Simulation summary

PbGe5SiC (space group Pmm2) was studied in DFT-LDA, where its D(E) averaged from about 0.4 eV below to about 0.4 eV above EF equals 0.121 states/eV per atom.
Fe₂Pd₃Ag (space group P4/mmm) was studied in DFT-LDA, where its D(E) averaged from about 0.4 eV below to about 0.4 eV above EF equals 0.833 states/eV per atom, its spin polarisation near the Fermi level equals -53.79 % and its maximum local spin moment equals 2.889 Bohr magnetons.
Hf₂Al (space group I4/mcm) was studied in HSE06 hybrid DFT, where its D(E) averaged from about 0.4 eV below to about 0.4 eV above EF equals 0.748 states/eV per atom.
Sc6NiRu2Ir3 (space group C2/m) was studied in r2SCAN meta-GGA, where its D(E) averaged from about 0.4 eV below to about 0.4 eV above EF equals 0.327 states/eV per atom, its largest normal-mode wavenumber at the simulation cell's Brillouin-zone center equals 294.8 cm⁻¹ and its ΔH_mix relative to Sc₂RuIr (P4/mmm) and Sc₂NiIr (P4/mmm) equals -22.69 meV per atom.